According to r2SCAN meta-GGA, C for Ge in plane 2 (site 5, with 3 Ge and 1 Si as neighbours) at a contact of amorphous Ti0.50(Si,Ge)0.50 on Si0.5Ge0.5, wide sample 9 has an excess volume introduced by the dopant of -14.4 Å³, a remaining energy difference once the dopant is removed of 0.0021 eV and an absolute residual volume change after dopant removal of 0.061 Å³.

According to r2SCAN meta-GGA, a Σ = 5 (210) grain boundary in rhodium with a substitutional Cl solute occupying the roomy site has a segregation energy per point defect of -2.13 eV, a grain boundary energy per unit area of -0.64 J m-2, a grain boundary expansion of 1.69 Å and a specific resistance of 0.665 fΩ m².

According to HSE06 hybrid DFT, Si migration along the Si⁰–Si³⁺–O path at the Si(110)/SiO2 interface (model H, entry 17, Si–Si bond length 2.34 Å, Si–O–Si bond angle 129°) under -3.0% strain has a form. energy w.r.t. the atom in c-Si of 4.04 eV, an energy after the jump minus energy before of -0.350 eV and an Em of 2.14 eV.

At the LDA (CP2K, on a learned potential's structure) level, a (10-14) grain boundary in Ru, second form, with O in hole 1 and O in hole 3 shows a specific resistance of 0.874 fΩ m².

At the r2SCAN (VASP, four layers) level, atomic oxygen on the Tc monolayer supported on Co/Ru(0001) shows a differential O adsorption energy from 1/2 to 1 ML of -3.19 eV.

At the LDA (CP2K, on a learned potential's structure) level, the Cu Σ9(221) GB with interstitial S at site 1 shows a specific resistance of 0.703 fΩ m².

According to r2SCAN (VASP, on a learned potential's structure, coarse mesh), a (11-21) grain boundary in Ru with interstitial C at site 1 has a segregation energy per point defect of -0.52 eV and a grain boundary energy per unit area of 0.61 J m-2.

At the HSE06 (VASP, on relaxed structures) level, H (q = +1) diffusing via the O-Si⁴⁺-O path in amorphous SiO2 (model A, site 100, Si-O-Si bond angles of 144° and 140°) shows a defect formation energy E_form (atom referenced to its energy in c-Si, reference host in the same charge state) of -5.00 eV.